DFT results

* Ba4SbTe2Cl in I4/mmm: r2SCAN+D3(BJ) (remark: doubtful) ⟨ε∞⟩ 5.930, isotropically averaged refractive index n(λ → ∞) 2.435
* SrSe in #194: r2SCAN ρ 4.418 g cm⁻³, mean nearest-neighbor separation 3.155 Å, unit-cell parameter a 4.355 Å, unit-cell edge length c 7.623 Å, avg. NN distance at the Sr site (6 neighbors) 3.155 Å [measured: SrSe (Fm-3m): density = 4.54 g/cm³]
* FrPtCl6 in #166: PET-MAD-S 1.6 (machine-learned potential) bulk modulus K 20 GPa
* MoVB4 in #71: r2SCAN+SOC density of electronic states g(E) within roughly 0.2 eV on either side of the Fermi level 0.416 states/eV per atom